Computed values

When the TiN/(AlN)_10/GaN heterostructure (ε = −1.3%, In position: channel plane 2) is calculated with PBEsol (remark: planes in order from the GaN), the 2DEG density is 21.8 10¹²/cm², the avg. barrier height is 1.87 eV, the minimum buckling height of the nitride planes is 0.58 Å, the 2DEG depth is 3.59 Å and the subband splitting ΔE is 0.962 eV.
When NbN on nitride planes Al·Al·Al·Ga·Al·Al·Ga·Al·Al·Ga·Al on GaN at +0% strain, In in channel plane 4 is calculated with PBEsol (remark: planes in order from the GaN), the 2DEG density is 16.3 10¹²/cm², the avg. barrier height is 1.34 eV, the minimum buckling height of the nitride planes is 0.56 Å, the 2DEG depth is 7.68 Å and the subband splitting ΔE is 0.992 eV.
We ran PBE on TiC/AlN (14 ML)/GaN at +0.5% strain with In in channel layer 4 (remark: planes in order from the GaN) and found that its 2DEG density is 21.8 10¹²/cm², its avg. barrier height is 2.12 eV, its minimum buckling height of the nitride planes is 0.57 Å, its 2DEG depth is 7.84 Å and its subband splitting ΔE is 0.961 eV.